Relaxed structures from a DFT study of CH3 adsorbed on Al/Co-terminated CoAl(110) precovered with 6.6 Cl per nm²

They can include metastable forms and reference structures, such as a clean host or a free molecule. Learned potentials proposed many of the starting structures, and made any amorphous part.

A slab (Al32CCl6Co32H3), relaxed in rev-vdW-DF2 with the first 32 atoms held:
74
Lattice="9.8332 0 0 -3.2777 9.2708 0 0 0 22.5" pbc="T T F"
Al 0 0 6
Co 2.458 0 6
Al 4.917 0 6
Co 7.375 0 6
Co -0.819 2.318 6
Al 1.639 2.318 6
Co 4.097 2.318 6
Al 6.555 2.318 6
Al -1.639 4.635 6
Co 0.819 4.635 6
Al 3.278 4.635 6
Co 5.736 4.635 6
Co -2.458 6.953 6
Al 0 6.953 6
Co 2.458 6.953 6
Al 4.917 6.953 6
Co 0.819 1.159 8.007
Al 3.278 1.159 8.007
Co 5.736 1.159 8.007
Al 8.194 1.159 8.007
Al 0 3.477 8.007
Co 2.458 3.477 8.007
Al 4.917 3.477 8.007
Co 7.375 3.477 8.007
Co -0.819 5.794 8.007
Al 1.639 5.794 8.007
Co 4.097 5.794 8.007
Al 6.555 5.794 8.007
Al -1.639 8.112 8.007
Co 0.819 8.112 8.007
Al 3.278 8.112 8.007
Co 5.736 8.112 8.007
Al -0.001 0.003 10.013
Co 2.439 0.021 10.026
Al 1.648 2.336 10.029
Co 4.109 2.313 10.009
Al 6.557 2.305 9.999
Co 9.004 2.33 10.042
Co 0.83 4.628 10.025
Al 3.276 4.635 9.992
Co 5.727 4.645 10.031
Al 8.196 4.625 9.99
Co -2.443 6.938 10.018
Al 4.912 6.933 10.006
Al -0.008 6.958 9.99
Co 2.443 6.965 9.997
Al 1.637 9.267 9.993
Co 4.119 9.256 10.038
Co 0.863 1.139 11.939
Co 5.699 1.127 11.912
Co 7.414 3.413 11.891
Co -0.853 5.782 11.889
Co 0.849 8.073 11.898
Co 5.701 8.073 11.911
Co 2.559 3.526 11.997
Co 4.047 5.725 11.954
Al 1.626 5.819 12.047
Al 3.276 1.173 12.102
Al 4.968 3.432 12.076
Al 6.576 5.766 12.127
Al -1.633 8.1 12.095
Al 3.281 8.073 12.102
Al 8.213 1.135 12.178
Al 0.046 3.465 12.155
C 2.887 4.94 13.602
H 2.778 3.847 13.894
Cl 6.401 0.298 13.972
Cl -0.029 1.451 14.032
Cl 6.366 3.681 13.973
Cl -0.381 4.987 13.981
H 3.869 5.258 14.018
Cl 6.06 7.161 14.001
Cl -0.139 8.544 13.952
H 2.126 5.458 14.217

A slab (Al32CCl6Co32H3), relaxed in rev-vdW-DF2 with the first 32 atoms held:
74
Lattice="9.8332 0 0 -3.2777 9.2708 0 0 0 22.5" pbc="T T F"
Al 0 0 6
Co 2.458 0 6
Al 4.917 0 6
Co 7.375 0 6
Co -0.819 2.318 6
Al 1.639 2.318 6
Co 4.097 2.318 6
Al 6.555 2.318 6
Al -1.639 4.635 6
Co 0.819 4.635 6
Al 3.278 4.635 6
Co 5.736 4.635 6
Co -2.458 6.953 6
Al 0 6.953 6
Co 2.458 6.953 6
Al 4.917 6.953 6
Co 0.819 1.159 8.007
Al 3.278 1.159 8.007
Co 5.736 1.159 8.007
Al 8.194 1.159 8.007
Al 0 3.477 8.007
Co 2.458 3.477 8.007
Al 4.917 3.477 8.007
Co 7.375 3.477 8.007
Co -0.819 5.794 8.007
Al 1.639 5.794 8.007
Co 4.097 5.794 8.007
Al 6.555 5.794 8.007
Al -1.639 8.112 8.007
Co 0.819 8.112 8.007
Al 3.278 8.112 8.007
Co 5.736 8.112 8.007
Al 0.007 0.009 10.025
Co 2.447 0.013 10.031
Co -0.82 2.327 10.012
Al 1.652 2.337 10.015
Co 4.103 2.314 10.016
Al 6.557 2.31 9.996
Co 0.822 4.626 10.017
Al 3.267 4.629 9.999
Co 5.721 4.647 10.034
Al 8.183 4.629 10
Co -2.447 6.948 10.035
Al 4.919 6.947 10.007
Al -0.017 6.956 9.99
Co 2.445 6.961 9.999
Al 1.643 9.26 9.992
Co 4.118 9.257 10.022
Co 5.693 1.157 11.904
Co 7.365 3.425 11.918
Co -0.894 5.796 11.899
Co 4.043 5.761 11.939
Co 0.813 8.064 11.909
Co 5.688 8.118 11.942
Al 3.328 1.145 12.047
Co 0.81 1.275 11.959
Al 1.59 5.814 12.023
Al 8.207 1.15 12.097
Al -0.046 3.514 12.101
Al 4.918 3.459 12.07
Co 2.474 3.561 12.071
Al -1.677 8.144 12.121
Al 3.256 8.109 12.08
Al 6.526 5.799 12.159
C 2.93 5.105 13.622
H 3.895 5.724 13.737
Cl 1.948 1.926 13.83
Cl 6.414 0.35 13.965
Cl 6.296 3.755 13.978
Cl -0.405 4.854 13.989
Cl 6.201 7.338 14.048
Cl -0.15 8.184 13.97
H 2.164 5.706 14.159
H 3.106 4.24 14.277

A slab (Al32CCl6Co32H3), relaxed in rev-vdW-DF2 with the first 32 atoms held:
74
Lattice="9.8332 0 0 -3.2777 9.2708 0 0 0 22.5" pbc="T T F"
Al 0 0 6
Co 2.458 0 6
Al 4.917 0 6
Co 7.375 0 6
Co -0.819 2.318 6
Al 1.639 2.318 6
Co 4.097 2.318 6
Al 6.555 2.318 6
Al -1.639 4.635 6
Co 0.819 4.635 6
Al 3.278 4.635 6
Co 5.736 4.635 6
Co -2.458 6.953 6
Al 0 6.953 6
Co 2.458 6.953 6
Al 4.917 6.953 6
Co 0.819 1.159 8.007
Al 3.278 1.159 8.007
Co 5.736 1.159 8.007
Al 8.194 1.159 8.007
Al 0 3.477 8.007
Co 2.458 3.477 8.007
Al 4.917 3.477 8.007
Co 7.375 3.477 8.007
Co -0.819 5.794 8.007
Al 1.639 5.794 8.007
Co 4.097 5.794 8.007
Al 6.555 5.794 8.007
Al -1.639 8.112 8.007
Co 0.819 8.112 8.007
Al 3.278 8.112 8.007
Co 5.736 8.112 8.007
Al 0 0 9.985
Al 4.912 -0.001 9.991
Co 7.364 0.008 10.006
Co -0.805 2.318 10.036
Al 1.625 2.315 10.011
Co 4.069 2.334 10.025
Al 6.548 2.322 9.989
Co 0.794 4.644 10.025
Al 3.273 4.642 10.016
Co 5.752 4.632 10.029
Al 8.193 4.637 10.003
Al 0.005 6.946 10.007
Co 2.478 6.946 10.035
Al 4.927 6.962 10.018
Co 7.367 6.96 10.011
Co -0.809 9.254 10.008
Co 0.772 1.116 11.918
Co 5.736 1.141 11.884
Co 2.432 3.459 11.933
Co 7.307 3.508 11.893
Co 4.076 5.85 11.932
Co 0.787 8.159 11.912
Co 5.726 8.216 11.944
Co -0.856 5.796 11.962
Al 3.244 1.163 12.093
Al 8.135 1.203 12.082
Al 4.881 3.49 12.112
Al 1.614 5.814 12.097
Al 6.565 5.805 12.137
Al -1.587 8.055 12.079
Al 3.288 8.139 12.131
Al -0.027 3.492 12.185
Cl -2.942 8.995 13.824
Cl 4.801 1.757 13.935
Cl 8.055 2.724 13.963
Cl 5.028 5.565 14.015
C -1.132 5.992 13.99
Cl 1.754 7.588 13.959
Cl 1.652 3.658 14.058
H -0.318 5.377 14.403
H 7.764 5.596 14.412
H -0.997 7.005 14.399

A slab (Al32CCl6Co32H3), relaxed in rev-vdW-DF2 with the first 32 atoms held:
74
Lattice="9.8332 0 0 -3.2777 9.2708 0 0 0 22.5" pbc="T T F"
Al 0 0 6
Co 2.458 0 6
Al 4.917 0 6
Co 7.375 0 6
Co -0.819 2.318 6
Al 1.639 2.318 6
Co 4.097 2.318 6
Al 6.555 2.318 6
Al -1.639 4.635 6
Co 0.819 4.635 6
Al 3.278 4.635 6
Co 5.736 4.635 6
Co -2.458 6.953 6
Al 0 6.953 6
Co 2.458 6.953 6
Al 4.917 6.953 6
Co 0.819 1.159 8.007
Al 3.278 1.159 8.007
Co 5.736 1.159 8.007
Al 8.194 1.159 8.007
Al 0 3.477 8.007
Co 2.458 3.477 8.007
Al 4.917 3.477 8.007
Co 7.375 3.477 8.007
Co -0.819 5.794 8.007
Al 1.639 5.794 8.007
Co 4.097 5.794 8.007
Al 6.555 5.794 8.007
Al -1.639 8.112 8.007
Co 0.819 8.112 8.007
Al 3.278 8.112 8.007
Co 5.736 8.112 8.007
Al 0.001 0.002 9.98
Al 4.919 0.002 10.003
Co 7.358 0.009 10
Co -0.809 2.311 10.018
Al 1.635 2.304 10.024
Co 4.076 2.33 10.026
Al 6.548 2.328 9.994
Al -1.624 4.647 10.002
Al 3.276 4.637 10.01
Co 5.757 4.626 10.018
Co 2.477 6.941 10.034
Al 0.009 6.952 10.024
Al 4.929 6.959 10.001
Co 7.363 6.958 10.002
Co -0.809 9.254 10.01
Co 0.795 4.644 10.05
Co 5.783 1.152 11.907
Co 2.502 3.457 11.937
Co 7.386 3.533 11.896
Co 4.117 5.839 11.913
Co 5.8 8.157 11.914
Co 0.832 1.034 11.956
Al 8.148 1.186 12.03
Co -0.803 5.83 11.982
Co 0.851 8.164 11.95
Al 3.26 1.163 12.099
Al 0.054 3.413 12.1
Al 4.932 3.482 12.103
Al 1.659 5.796 12.128
Al 6.571 5.801 12.101
Al -1.57 8.041 12.076
Al 3.323 8.119 12.11
Cl 9.495 0.233 13.812
Cl 8.387 3.41 13.943
C -1.233 6.666 13.865
Cl 5.08 2.001 13.964
Cl 1.938 4.292 14.008
Cl 5.117 5.795 14.005
Cl 1.88 7.907 14.007
H -1.236 7.724 14.217
H -0.316 6.255 14.309
H -2.104 6.203 14.351

A slab (Al32CCl6Co32H3), relaxed in rev-vdW-DF2 with the first 32 atoms held:
74
Lattice="9.8332 0 0 -3.2777 9.2708 0 0 0 22.5" pbc="T T F"
Al 0 0 6
Co 2.458 0 6
Al 4.917 0 6
Co 7.375 0 6
Co -0.819 2.318 6
Al 1.639 2.318 6
Co 4.097 2.318 6
Al 6.555 2.318 6
Al -1.639 4.635 6
Co 0.819 4.635 6
Al 3.278 4.635 6
Co 5.736 4.635 6
Co -2.458 6.953 6
Al 0 6.953 6
Co 2.458 6.953 6
Al 4.917 6.953 6
Co 0.819 1.159 8.007
Al 3.278 1.159 8.007
Co 5.736 1.159 8.007
Al 8.194 1.159 8.007
Al 0 3.477 8.007
Co 2.458 3.477 8.007
Al 4.917 3.477 8.007
Co 7.375 3.477 8.007
Co -0.819 5.794 8.007
Al 1.639 5.794 8.007
Co 4.097 5.794 8.007
Al 6.555 5.794 8.007
Al -1.639 8.112 8.007
Co 0.819 8.112 8.007
Al 3.278 8.112 8.007
Co 5.736 8.112 8.007
Co 2.441 0.019 10.006
Al 9.825 0.007 10.003
Al 1.632 2.309 10.009
Co 4.115 2.304 10.036
Al 6.556 2.318 10.013
Co 8.994 2.337 9.998
Al -1.637 4.646 10.023
Co 0.833 4.633 10.003
Al 3.275 4.622 10.008
Co 5.725 4.646 10.038
Co -2.45 6.947 10.021
Al 4.916 6.941 9.995
Al -0.004 6.955 9.981
Co 2.449 6.96 10.03
Al 1.644 9.257 10.004
Co 4.118 9.255 10.026
Co 5.719 1.125 11.92
Co 2.411 3.433 11.939
Co 7.421 3.433 11.946
Co 4.133 5.731 11.903
Co 0.786 8.054 11.911
Co 5.694 8.078 11.907
Co 0.776 1.141 11.964
Co -0.723 5.827 11.951
Al -1.69 8.153 12.032
Al 3.291 1.117 12.09
Al 8.242 1.152 12.093
Al -0.013 3.494 12.054
Al 4.937 3.455 12.146
Al 1.685 5.752 12.09
Al 6.61 5.764 12.135
Al 3.287 8.087 12.141
C -0.125 1.365 13.848
Cl -0.341 7.193 13.806
Cl 6.072 0.204 14.016
Cl 2.993 2.518 13.985
Cl 6.483 3.696 14.024
Cl 3.074 5.957 13.978
Cl 6.167 7.237 13.98
H 8.705 1.047 14.219
H 0.561 0.658 14.338
H 0.022 2.364 14.296

A slab (Al32Cl6Co32), relaxed in rev-vdW-DF2 with the first 32 atoms held:
70
Lattice="9.8332 0 0 -3.2777 9.2708 0 0 0 22.5" pbc="T T F"
Al 0 0 6
Co 2.458 0 6
Al 4.917 0 6
Co 7.375 0 6
Co -0.819 2.318 6
Al 1.639 2.318 6
Co 4.097 2.318 6
Al 6.555 2.318 6
Al -1.639 4.635 6
Co 0.819 4.635 6
Al 3.278 4.635 6
Co 5.736 4.635 6
Co -2.458 6.953 6
Al 0 6.953 6
Co 2.458 6.953 6
Al 4.917 6.953 6
Co 0.819 1.159 8.007
Al 3.278 1.159 8.007
Co 5.736 1.159 8.007
Al 8.194 1.159 8.007
Al 0 3.477 8.007
Co 2.458 3.477 8.007
Al 4.917 3.477 8.007
Co 7.375 3.477 8.007
Co -0.819 5.794 8.007
Al 1.639 5.794 8.007
Co 4.097 5.794 8.007
Al 6.555 5.794 8.007
Al -1.639 8.112 8.007
Co 0.819 8.112 8.007
Al 3.278 8.112 8.007
Co 5.736 8.112 8.007
Al -0.001 0.009 10.042
Co 2.446 0.004 10.03
Al 1.64 2.318 9.988
Co 4.11 2.317 10.012
Al 6.549 2.313 9.991
Co 9.003 2.324 10.006
Co 0.829 4.63 10.023
Al 3.277 4.644 10.042
Co 5.723 4.64 10.03
Al 8.192 4.63 10.002
Al -0.006 6.948 9.991
Co -2.445 6.952 10.012
Co 2.448 6.959 10.006
Al 4.918 6.954 9.988
Al 1.637 9.265 10.002
Co 4.107 9.266 10.023
Co 5.678 1.201 11.906
Co 2.393 3.437 11.946
Co 7.35 3.412 11.914
Co -0.878 5.837 11.906
Co 0.795 8.047 11.914
Co 5.672 8.072 11.946
Co 0.816 1.281 11.972
Co 4.094 5.916 11.972
Al 3.316 1.131 12.067
Al 8.225 1.128 12.113
Al -0.078 3.525 12.087
Al 4.832 3.534 12.133
Al 1.669 5.763 12.113
Al 6.594 5.767 12.066
Al -1.724 8.169 12.132
Al 3.2 8.16 12.087
Cl 1.948 2.123 13.832
Cl 5.226 6.759 13.832
Cl 6.431 0.371 13.959
Cl 6.375 3.674 13.969
Cl -0.125 5.008 13.959
Cl -0.179 8.312 13.968
